Simulation summary

When the (10-10) surface of Hf2CrN3 in P-3m1 (11.0 Å film) is calculated with PBE, the magnetic moment is 0.25 μB/atom.

We ran r2SCAN on a (001)-oriented slab of PdAu (t_film ≈ 12 Å, surface ∥ parent {111}_cubic) (remark: doubtful) and found that its density of states within about 0.2 eV of the Fermi energy is 0.678 states/eV per atom.

When the (010) surface plane of Be3Zn3S4Se2 in Cm, monoclinic (11.2 Å thick layer) is calculated with HSE06@PBE, the calculated band gap is 3.86 eV.

When a neutral In antisite on the Ga site in CuPt-ordered In0.5Ga0.5As (28-atom supercell, referenced to the pure elements) is calculated with LDA (remark: doubtful: it includes the strain energy of another functional's geometry), the E_form is 0.05 eV.

When the (11-20) surface plane of Ti2PBr in P-6m2, hexagonal (8.4 Å thick layer) is calculated with SevenNet-l3i5 (machine-learned potential), the surface energy is 1.06 J/m^2.

We ran revPBE on the (001) surface plane of SiS2 in Pa-3, cubic (11.4 Å thick layer) (remark: doubtful: the cells may differ in a second way, such as a distortion that only some of them made, so their differences needn't come from the stated change) and found that its conduction band minimum below the vacuum level is 3.26 eV.

We ran PBEsol on a Se-on-As substitution (site 2 of 3) in ordered InP0.5As0.5 in P3m1, trigonal (1 in every 9 substituted) and found that its calculated HOMO-LUMO energy gap ΔEHL is 0.000 eV.

When Zn5S2Se2Te in Imm2, orthorhombic is calculated with PET-OMAD-S (machine-learned potential), the cell volume per atom is 22.1 Å³ per atom.

We ran r2SCAN+rVV10 on a sheet of AlCl3 in C2/m (4 layers) and found that its valence band maximum below the vacuum level is 8.13 eV.

We ran PBE+D3(BJ) on In6Ga6S6TeSe5 in P31m and found that its electron effective mass m* is 0.12 m₀.

When a neutral native Mo interstitial in ordered MoS0.5Se1.5 in P3m1, trigonal (24-atom supercell) is calculated with rev-vdW-DF2, the calculated HOMO-LUMO energy gap ΔEHL is 0.000 eV.

When a (0001)-oriented slab of Cu (~14 Å thick, outermost Cu replaced by Ag) is calculated with PBE, the density of states within about 0.2 eV of the Fermi energy is 0.294 states/eV per atom.

We ran r2SCAN on a Sb-on-S substitution in ordered CdS0.5Te0.5 in P3m1, trigonal (doped with 16.7% antimony, biaxially strained by +3% in the ordered crystal's own (0001) plane) and found that its largest atomic spin magnetic moment is 0.238 μ_B.

We ran PW91 on a neutral Cd-on-Te antisite (site 2 of 3) in CdHg5Te6 in P31m (36-atom cell, from the pure elements) (remark: doubtful: it includes the strain energy of another functional's geometry) and found that its E_form is 2.07 eV.

We ran PBE+D3(BJ) on NbSnS4 in P2/m, monoclinic and found that its cell parameter a is 5.600 Å, its unit cell dimension b is 3.509 Å, its c-axis length is 6.448 Å, its calculated density is 4.454 g/cc, its average nearest-neighbor distance is 2.493 Å and its lattice angle β of the conventional cell is 90.67 deg.

When the (111) surface plane of Cu3Au-type Pt3Mn (6.8 Å thick layer) is calculated with PBE, the average nearest-neighbor distance is 2.750 Å, the vertical distance between the film's topmost and bottommost nuclei is 4.632 Å and the separation of the closest pair of atoms is 2.729 Å.

When SrZn2Si2 in Imm2, orthorhombic is calculated with PBE, the density of states within about 0.2 eV of the Fermi energy is 0.247 states/eV per atom.

When Pb substituting for Cu (site 1 of 2) in Cu2InAlS4 in I-4 (1 in 8) is calculated with SevenNet-l3i5 (machine-learned potential), the energy of substitution is 1.37 eV.

We ran PBE on the (110) surface plane of WAl4 in I4/m, tetragonal (13.9 Å thick layer) and found that its workfunction is 4.00 eV.

When a two-dimensional crystal of SnSiS2Te2 in Pm, monoclinic (2-layer-thick film) is calculated with r2SCAN+rVV10, the density of states within about 0.2 eV of the Fermi energy is 0.309 states/eV per atom.

When the (11-20) surface plane of CoCu2 in P-3m1, trigonal (6.2 Å thick layer) is calculated with PBEsol, the workfunction is 4.55 eV.

We ran MACE-MPA-0 (machine-learned potential) on a neutral O monovacancy (next to 1 Be) in BeZnO2 in P3m1, trigonal (36-atom supercell, referenced to the pure elements) and found that its E_form is 3.70 eV.

We ran r2SCAN on the (110) surface of B2 PdCu in Pm-3m (10.7 Å film) (remark: doubtful: it includes the strain energy of another functional's geometry) and found that its surface energy is 1.61 J/m^2.

When Cs2MnH6 in Fm-3m, cubic is calculated with HSE06, the magnetic moment is 0.33 μB/atom.